Calculated properties

Crystal & Symmetry & System & Method & Remark & Result \\
\hline
fluorinated m-HfO2(-111) slab with 18.3 F atoms per nm² of surface & - & C atom (bonded to 3 H and C) of intact adsorbed EtOH, θ = 0.76 nm⁻² & HSE06 ΔSCF on r²SCAN+rVV10 geometries & its lab check passed, but had no case like this; the surface is metastable, as it has a lower form; a bond of the surface opens & carbon 1s ionisation energy referred to the adsorbate-free surface's vacuum level after calibration against a single measured line 291.10 eV \\
the reaction ScCp2Cl* + AlI2* → ScCp2* + AlClI2* on Al/Sc-terminated Al3Sc(111) & - & - & r²SCAN+rVV10//rev-vdW-DF2 & this method puts whole depositions too far uphill & reaction energy with each species adsorbed separately 0.00 eV \\
gaseous Ru(OH)3 & - & name: trihydroxoruthenium & ωB97M-V//ωB97X-D3(BJ) & a ground state's spin is unsure & Ru 4d component of the MO hosting the attached electron after geometry relaxation of the anion 68 %; Ru 5s component of the MO hosting the attached electron after geometry relaxation of the anion 26 %; √⟨r²⟩ of the excess-electron orbital at the anion's equilibrium structure 1.5 Å \\
Al3Ni5 & Cmmm, no. 65 & nickel antisite on the aluminum site, 2b Al sublattice, a axis shorter than b axis & PBEsol + defect scattering theory & not checked against measurements & average residual resistivity per at.% over crystal directions, dilute limit 11.2 μΩ cm per at.% \\
gallium mononitride (GaN) & - & beryllium at an interstitial site, lowest-energy configuration for each charge state & r²SCAN & not checked against measurements & V_rel (q = +2, EF = VBM) 7.6 Å³; ΔV_rel (q = +2, EF = EC) 19.0 Å³; gradient of formation energy against tensile biaxial strain, (001) plane, charge +2, p-type limit (EF at VBM) -142 meV/%; rate of change of formation energy with axial tensile strain, stress applied along [100] only, charge +2, electron chemical potential at the valence band maximum -48 meV/% \\
elemental silicon (Si) & Fd-3m, no. 227 & magnesium impurity on a silicon site at a pure-edge Lomer dislocation, Burgers vector 1/2⟨110⟩, line along ⟨110⟩, glide plane (001), core structure: 5/7 ring, one defect per 15.4 Å of line & HSE06 on r²SCAN geometries & not checked against measurements; the crystal between the cell's cores is strongly sheared & most stable charge state at the dislocation core with the Fermi level at mid-gap -1 e; ground-state charge of the defect in bulk material away from the dislocation, EF at the middle of the band gap -1 e; core-site defect level (-1/-2) above bulk Ev 0.66 eV; +1/0 charge-state transition energy in the bulk crystal, away from the dislocation, referenced to the bulk valence band edge 0.24 eV; 0/-1 charge-state transition energy in the bulk crystal, away from the dislocation, referenced to the bulk valence band edge 0.45 eV; -1/-2 charge-state transition energy in the bulk crystal, away from the dislocation, referenced to the bulk valence band edge 0.81 eV \\
chlorine–lutetium neutral-atom pair in isolation & - & lowest state found, E(AB) − E(A) − E(B) & scalar-relativistic MP2 & not checked against measurements & E_int at R = 0.45 Å 2311.3 eV; E_int at R = 0.5 Å 1650.4 eV; E_int at R = 0.6 Å 892.4 eV; E_int at R = 0.7 Å 523.0 eV; E_int at R = 0.8 Å 321.3 eV; E_int at R = 0.9 Å 199.7 eV \\
methylated amorphous SiO2 (a model of SiOCH), with 2.8 Si-CH3 and 1.4 OH per nm² & - & reaction O-H* + Si3H8 → O-SiH2(SiH3)* + SiH4, 1.45 nm² cell & r²SCAN+rVV10 & one patch of a glass that a learned potential made; the slab may have a lower form & H–Si separation at the saddle point for the bond that forms 2.11 Å; Si–O separation at the saddle point for the bond that forms 1.83 Å; dTS(O–H) of the bond cleaved in the reaction 1.06 Å; interatomic Si–Si distance at the TS for a bond that breaks 2.73 Å; lower bound for the imaginary normal-mode frequency of the first-order saddle point 500 cm⁻¹ \\
solution-phase reaction HCl + Hf(OH)3(NH2) → NH3 + HfCl(OH)3 (solvent: water) & - & purely implicit solvation in pure water, undissociated molecules at 1 M & ωB97M-V/SMD//B3LYP-D4 & checked against only a few measurements & reaction Gibbs energy ΔrG at 25 °C -122.9 kJ/mol; electronic energy change of the reaction -115.0 kJ/mol \\
Mn segregant at the Σ11 (113)[1-10] STGB in fcc Ir & - & 0.86 nm² per solute atom & GGA-PBEsol & the same calculation in r2SCAN missed its lab check & solute binding energy at the most stable site relative to a substitutional site in bulk Ir, negative if bound -0.05 eV \\
In in place of one Si atom 4.4 Å below the Co/Si-terminated CoSi(100) surface & - & - & rev-vdW-DF2 & - & vertical offset of In above the highest atoms of the clean substrate -4.35 Å; In offset from the lattice site 0.04 Å; In–Co NN distance 2.47 Å; In–Si NN distance 2.76 Å; AIM atomic charge q_In 0.43 e; maximum displacement of the host atoms 0.20 Å \\
bare (0001) face of ruthenium & - & reaction HfCl4 → HfCl3* + Cl* at a full inhibitor layer of benzenethiol (bound by PhSH → C6H5* + S* + ½ H2; 1.9 per nm²), less one molecule per cell,, A = 1.57 nm² per cell & r²SCAN+rVV10 & - & Bader net atomic charge of the reacting Hf at the saddle point 2.09 e; Bader net atomic charge of the reacting Cl at the saddle point -0.52 e \\
Cu2O(100) with 5.6 bridging OH per nm² (a model of copper's native oxide) & - & reaction Hacac → acac* + H* (by O-H scission; Hacac = acetylacetone (enol)), 1.43 nm² cell, gas at 10 Pa & transition-state theory on optB88-vdW//r²SCAN+rVV10 & r2SCAN+rVV10 missed its lab check on sticking probabilities; with estimated vibrations & log10(k/s⁻¹) from the adsorbed state at 250 °C 5.3 \\
(001)-oriented polar orthorhombic Hf0.5Zr0.5O2 (space group Pca2_1) between short-circuited (110)-oriented molybdenum electrodes & - & 8 cation planes thick, ordered alloy, bcc Mo strained to fit the film, abrupt single-domain model, polarization counted from cubic fluorite, with 1/2 O removed and 1/2 F added for each outermost cation at its top interface, polarized away from the top interface & PBEsol on r²SCAN+rVV10 geometries & not checked against measurements; includes any change in the interface's reconstruction & energy change from the stoichiometric interface (relative to O2 and F2 at 0 K, uncorrected) 0.52 eV per O replaced \\
intermediate in the aqueous cleavage of the Si-O bond of Si(OH)3-OSi(OH)3 (a cluster model of SiO2) by water (helped by HF) & - & 3 further explicit waters, etchant at 1 mol/L, associative path; at this point: adduct & ωB97M-V/SMD//B3LYP-D4 & - & Si(central)–O(leaving) Wiberg index 0.56; IAO partial charge of the central Si 1.88 e; IAO charge q(O) of the leaving atom -1.04 e \\
one Ir atom on a free-standing octahedral (1T) ZrS2 monolayer missing one S atom from its upper face & - & as adsorbed, bottom-side approach & r²SCAN+rVV10 & this method missed its lab check & z − z_mid, with z_mid the mid-plane of the sheet -1.42 Å \\
low-density amorphous structure of InGaZnO4 at 5.53 grams per cubic centimetre & - & Zn atom (neighbours O at 1.90, 2.05, 2.24 and 2.30 Å; H at 1.66 Å; nearest metal In at 3.07 Å; 1.66 Å from the defect) at interstitial H (charge -1; as H on metal; nearest metals Zn at 1.7 Å, In at 1.9 Å, Zn at 3.0 Å, Ga at 3.3 Å and Ga at 3.5 Å) & r²SCAN ΔSCF & not checked against measurements; a learned potential made the glass; usually not the lowest form at this charge; without the cell's charged background, about 0.2 eV higher per unit of positive charge & Zn 2p BE shift vs. mean Zn BE of the defect-free film 0.06 eV \\
lithium–nitrogen neutral-atom pair in isolation & - & lowest state found, impact parameter b = 0, vs. Ecm & scalar-relativistic CCSD(T) & not checked against measurements & internuclear separation at closest approach for E = 1000 eV 0.146 Å; internuclear separation at closest approach for E = 3000 eV 0.0684 Å \\
amorphous In-Ga-Zn oxide (In:Ga:Zn = 1:2:1) & - & Ga atom (bonded to 5 O; 2.51 Å from the defect) at interstitial H (charge -1; as a hydroxyl; nearest metals Ga at 2.5 Å, Ga at 2.6 Å, Zn at 2.6 Å, In at 2.8 Å and Ga at 2.8 Å) & HSE06 on r²SCAN geometries & such values missed their lab check; a learned potential made the glass; it may ionize in a larger cell; metals trap two of the electrons, and in HSE06 such forms are almost never as stable as charge +1 & gallium-71 quadrupolar coupling C_Q 19.6 MHz \\
SiMe4 adsorbed on W(110), with half a layer of O in threefold hollows (2×1) & - & molecular adsorbate, areal density 0.88 nm⁻² & r²SCAN+rVV10 & not checked against measurements & ΔE_ads (negative means binding) -0.50 eV \\
B2 nickel monoaluminide & Pm-3m, no. 221 & (001) surface orientation, in-plane transport direction orthogonal to [100], no grain boundaries, purely diffuse surface scattering & r²SCAN + a Boltzmann size-effect model & not checked against measurements; its bulk resistivity comes from a calculation that missed its lab check & resistivity of a 5 nm wide square wire at 295 K 20.1 μΩ·cm; resistivity of a 10 nm wide square wire at 295 K 13.6 μΩ·cm; resistivity of a 20 nm wide square wire at 295 K 9.79 μΩ·cm \\
defective α-AlF3(01-12) surface with one AlF3 added as an ad-unit & - & ligand transfer F* + SiCl(CH3)3 → Cl* + SiF(CH3)3, which hands Cl to the added Al atom (originally bonded to 5 F), surface area of 1.92 nm² per cell & r²SCAN+rVV10 & - & chlorine-aluminum distance in the transition-state geometry, for the bond that forms 2.27 Å; silicon-fluorine distance in the transition-state geometry, for the bond that forms 1.95 Å; r(Si-Cl) at the TS, bond broken 2.53 Å; r(F-Al) at the TS, bond broken 1.79 Å; lower bound on the barrier's imaginary frequency along the reaction coordinate at the transition state 109 cm⁻¹ \\
4-atom Ti cluster on the bare ZrN(100) surface & - & lowest-energy structure found, unreacted with the surface & RPBE & the same calculation in r2SCAN+rVV10 missed its lab check; its magnetic state differs between methods & average adatom–adatom binding energy per atom of the cluster, isolated-adatom reference (positive = attractive) 0.98 eV; ΔE for detaching one adatom to infinite separation on the surface 1.82 eV; energy per metal atom referenced to the bulk phase of the metal 0.97 eV; cluster binding energy per atom with respect to atoms in vacuum (> 0 if bound) 3.85 eV; fragmentation energy, N → 2 + 2 atoms, both fragments adsorbed 1.66 eV \\
gas-phase dissociative ionization e⁻ + tfac → CH3C(O)CHCCF3⁺ (as loosely held pieces) + O + 2 e⁻ & - & parent molecule: the neutral radical of the trifluoroacetylacetonato ligand & B2GP-PLYP-D3(BJ)//ωB97X-D3(BJ) & not checked against measurements & thermochemical threshold Eth(0 K) 12.71 eV \\
cadmium-doped HfO2 in the polar Pca2_1 phase, Cd on 6.25% of cation sites with compensating V_O on 3.12% of O sites & - & cell and ions relaxed to zero stress, single Hf30Cd2O62 SQS cell, single-domain state, 1 along the long axis, 3 along P measured from the fluorite phase & r²SCAN+rVV10 & not checked against measurements & elastic modulus C11 377 GPa; elastic modulus C22 375 GPa; elastic modulus C33 382 GPa; elastic modulus C23 130 GPa; elastic modulus C13 122 GPa; elastic modulus C12 149 GPa \\
Al(111) + 10.9 I/nm² (adsorbed on the bare surface) & - & reaction HI(g) → I(surface) + 1/2 H2(g), surface area of 0.83 nm² per cell & rev-vdW-DF2//r²SCAN+rVV10 & r2SCAN+rVV10 missed its lab check; a rebuilt layer, which a real surface needn't reach & mean energy of reaction for building up this coverage from zero -1.17 eV \\
clean Ge(001) 2×1 & - & reaction P (adatom) + Ge (top layer) → P (top layer) + Ge (adatom) (an adatom's exchange into the top layer), A = 2.56 nm² per surface cell & HSE06-D3(BJ)//r²SCAN+rVV10 & not checked against measurements; its electronic state is in doubt & E_act 0.55 eV; energy barrier of the reverse step 0.61 eV \\
Al at the Σ27 (115)[1-10] symmetric tilt grain boundary in fcc Cu & - & 1.0 solute atoms per nm² & r²SCAN & this method missed its lab check; may depend on the cell's size & lowest segregation energy E_seg,min with respect to the most stable solute site in bulk Cu (negative if bound) -0.12 eV \\
gas-phase formation of WO(C2H5)F3 and Zn(C2H5)F from WOF4 and Zn(C2H5)2 via ligand exchange & - & - & CCSD(T)//ωB97X-D3(BJ) & not checked against measurements & H(products) − H(reactants) at 298 K 13.0 kJ/mol \\
interface-adjacent H interstitial in the Al2O3/GaN(0001) heterostructure & - & 5.1 Å from interface 1 into the amorphous Al2O3 layer, Ga-polar GaN(0001) in contact with a-Al2O3, +1 charge state bonded to 1 O, -1 charge state bonded to 1 Al & TASK & one site in one model; includes a wider rearrangement of the stack; the same calculation in HSE06 missed its lab check & +1/-1 trap level above the GaN valence band edge 2.62 eV \\
vacant O site in amorphous In–Ga–Zn oxide (In:Ga:Zn = 2:3:1) & - & structure 6, 174 atoms per cell & HSE06 (relaxed in HSE06) & a learned potential made the glass; not checked against measurements; the RPA puts such levels lower in energy & energy separation EC − ET for the +2/0 transition between the lowest-energy sites of the two charge states -0.13 eV \\
HfBr4 adsorbed on an amorphous Si3N4 surface carrying 4.3 NH2 and 4.3 NH groups per nm² & - & molecular adsorbate, areal density 0.86 nm⁻² & r²SCAN+rVV10 & one small patch, and a learned potential made the glass; the surface is metastable, as it has a lower form; at best metastable, as a reacted form is lower in r2SCAN+rVV10 & deformation energy of the substrate 0.88 eV; adsorbate distortion energy 2.46 eV; adsorbate-surface interaction energy relative to the deformed fragments -5.37 eV; dispersion component of the adsorption energy from the nonlocal correlation functional -0.63 eV; zero-point energy change upon adsorption (ΔZPE) 0.02 eV; highest harmonic vibrational frequency of the adsorbate 242 cm⁻¹ \\